Ba3Hg10In (Immm) / r2SCAN / perceptual lightness L* 83 / a* (CIELAB colour) 1 / CIELAB b* 0.00 / C*_ab 1
LaGa2Al (Ama2) / r2SCAN / perceptual lightness L* 83 / a* (CIELAB colour) 2 / CIELAB b* 3 / C*_ab 4
Pu5Os3 (I4/mcm) / r2SCAN / perceptual lightness L* 81 / a* (CIELAB colour) 0.00 / CIELAB b* 2 / C*_ab 2
Sr2NiSn8 (P4/mmm) / r2SCAN / perceptual lightness L* 90 / a* (CIELAB colour) 0.00 / CIELAB b* 3 / C*_ab 3
Y3Zr3NiTe2 (P-62m) / r2SCAN / perceptual lightness L* 72 / a* (CIELAB colour) 8 / CIELAB b* 0.00 / C*_ab 8
Rh3Pt5 (P4/mmm) / r2SCAN / perceptual lightness L* 90 / a* (CIELAB colour) -1 / CIELAB b* 3 / C*_ab 3
ScTi2TaC4 (I4/mmm) / r2SCAN / perceptual lightness L* 73 / a* (CIELAB colour) -1 / CIELAB b* 3 / C*_ab 3
La4SbS3 (Pmmm) / r²SCAN+rVV10 / perceptual lightness L* 52 / a* (CIELAB colour) -4 / CIELAB b* -8 / C*_ab 9